First-principles data

HfZrO4 [Pc], C on O's site, on the O site with 2 Hf + 2 Zr neighbours at a mean 2.19 Å, net spin 1 μB at charge -1 and 0 μB at charge -2 by DFT-HSE06 (remark: one charge is never the lowest (negative U); such barriers missed their lab check, and real ones can be far lower) -> classical capture barrier from the configuration-coordinate curves (electron capture at charge -1) 0.69 eV, Marcus capture barrier (electron capture at charge -1) 0.68 eV
rutile SnO2 [P42/mnm], Hg on Sn's site, net spin 2 μB at charge 0 and 1 μB at charge -1 by DD-r2SCAN (remark: from an extrapolated curve; such barriers missed their lab check, and real ones can be far lower) -> classical capture barrier from the configuration-coordinate curves (electron capture at charge 0) 0.43 eV
wurtzite AlN [P63mc], Os on Al's site, net spin 2 μB at charge -1 and 3 μB at charge -2 by DD-r2SCAN (remark: a lower electronic state was found; the carrier changes its orbital on the way; such barriers missed their lab check, and real ones can be far lower) -> classical capture barrier from the configuration-coordinate curves (electron capture at charge -1) 0.03 eV, Marcus capture barrier (electron capture at charge -1) 0.06 eV
β-Si3N4 [P63/m], C on Si's site next to Hf on Si's site, net spin 0 μB at charge -2 and 1 μB at charge -3 by DFT-HSE06 (remark: it has rearranged away from the named sites; such barriers missed their lab check, and real ones can be far lower) -> classical capture barrier from the configuration-coordinate curves (electron capture at charge -2) 0.02 eV, Marcus capture barrier (electron capture at charge -2) 0.01 eV
α-aluminum(III) oxide [R3̄c], In_Al center, net spin 0 μB at charge 0 and 1 μB at charge -1 by DD-r2SCAN (remark: one charge is never the lowest (negative U); from an extrapolated curve; such barriers missed their lab check, and real ones can be far lower) -> classical capture barrier from the configuration-coordinate curves (electron capture at charge 0) 0.01 eV, Marcus capture barrier (electron capture at charge 0) 0.01 eV
anatase TiO2 [I41/amd], Fe on Ti's site, net spin 4 μB at charge 0 and 5 μB at charge -1 by DFT-r2SCAN (remark: the carrier changes its orbital on the way; such barriers missed their lab check, and real ones can be far lower) -> classical capture barrier from the configuration-coordinate curves (electron capture at charge 0) 0.05 eV, Marcus capture barrier (electron capture at charge 0) 0.06 eV
zinc-blende cadmium(II) telluride [F4̄3m], Ni_Cd center, net spin 2 μB at charge 0 and 1 μB at charge -1 by DD-r2SCAN (remark: from an extrapolated curve; such barriers missed their lab check, and real ones can be far lower) -> classical capture barrier from the configuration-coordinate curves (hole capture at charge -1) 2.16 eV
C [Fd-3m], As on C's site next to interstitial H, net spin 0 μB at charge +2 and 1 μB at charge +1 by DFT-HSE06 (remark: the pair isn't bound at some charges; the carrier changes its orbital on the way; one vibration describes it poorly; such barriers missed their lab check, and real ones can be far lower) -> classical capture barrier from the configuration-coordinate curves (hole capture at charge +1) 0.35 eV
monoclinic HfO2 [P21/c], Al on Hf's site next to Al on Hf's site, net spin 0 μB at charge 0 and 1 μB at charge -1, in a metastable form at charge -1 by DFT-HSE06 (remark: a lower electronic state was found; one charge is never the lowest (negative U); from an extrapolated curve; such barriers missed their lab check, and real ones can be far lower) -> classical capture barrier from the configuration-coordinate curves (electron capture at charge 0) 0.06 eV, Marcus capture barrier (electron capture at charge 0) 0.00 eV
beta-gallium sesquioxide, N_O-V_Ga associate, on the Ga site with 4 O neighbours at a mean 1.84 Å and the O site with 3 Ga neighbours at a mean 1.87 Å, net spin 1 μB at charge -1 and 0 μB at charge -2, in a metastable form at charge -1 by DD-r2SCAN (remark: one charge is never the lowest (negative U); such barriers missed their lab check, and real ones can be far lower) -> classical capture barrier from the configuration-coordinate curves (electron capture at charge -1) 0.06 eV, Marcus capture barrier (electron capture at charge -1) 0.07 eV
diamond cubic Si [Fd-3m], Au on Si's site next to interstitial C, net spin 0 μB at charge -1 and 1 μB at charge -2 by DFT-r2SCAN (remark: the same atoms are lower as another defect; the spin is unsure; may be a broken-symmetry spin state; one charge would lose its carrier to a band; such barriers missed their lab check, and real ones can be far lower) -> classical capture barrier from the configuration-coordinate curves (electron capture at charge -1) 0.07 eV, Marcus capture barrier (electron capture at charge -1) 0.07 eV, Marcus capture barrier (hole capture at charge -2) 2.45 eV
ZB gallium monoarsenide, N_As-Hᵢ associate, net spin 1 μB at charge 0 and 0 μB at charge -1, in a metastable form at charge -1 by DFT-HSE06 (remark: from an extrapolated curve; such barriers missed their lab check, and real ones can be far lower) -> classical capture barrier from the configuration-coordinate curves (hole capture at charge -1) 0.83 eV
diamond-cubic Ge [Fd-3m], In on Ge's site next to a vacancy of Ge, net spin 1 μB at charge -2 and 0 μB at charge -3 by DD-r2SCAN (remark: it has rearranged away from the named sites; depends on the cell's size; such barriers missed their lab check, and real ones can be far lower) -> classical capture barrier from the configuration-coordinate curves (electron capture at charge -2) 0.13 eV, Marcus capture barrier (electron capture at charge -2) 0.16 eV
bixbyite diindium trioxide [Ia3̄], Zn_In-V_In associate, on the In site with 6 O neighbours at a mean 2.18 Å and the In site with 6 O neighbours at a mean 2.19 Å, net spin 4 μB at charge +2 and 3 μB at charge +1 by DD-r2SCAN (remark: the same atoms are lower as another defect; the spin is unsure; from an extrapolated curve; such barriers missed their lab check, and real ones can be far lower) -> classical capture barrier from the configuration-coordinate curves (electron capture at charge +2) 0.38 eV
α-quartz silicon(IV) oxide [P3₂21], Zr_Si-Oᵢ associate, net spin 1 μB at charge -1 and 0 μB at charge -2, in a metastable form at charge -1 by DFT-HSE06 (remark: from an extrapolated curve; such barriers missed their lab check, and real ones can be far lower) -> classical capture barrier from the configuration-coordinate curves (hole capture at charge -2) 1.37 eV
rhombohedral perovskite lanthanum aluminium oxide, Sr_La center, net spin 1 μB at charge 0 and 0 μB at charge -1 by DFT-HSE06 (remark: from an extrapolated curve; such barriers missed their lab check, and real ones can be far lower) -> classical capture barrier from the configuration-coordinate curves (hole capture at charge -1) 0.11 eV, Marcus capture barrier (hole capture at charge -1) 0.12 eV